According to r2SCAN shifted to the HSE06 gap, monoclinic SnF3 (C2/c) has an E_onset (direct absorption, α = 1/μm) of 5.15 eV, a calculated blueshift of the absorption onset from the bandgap of 0.20 eV, an E_onset (direct absorption, α = 10/μm) of 5.30 eV, an α at 589 nm (direct transitions only) of 0.00 per μm and an ideal PCE at 0.5 μm absorber thickness (direct transitions only) of 0.0 %.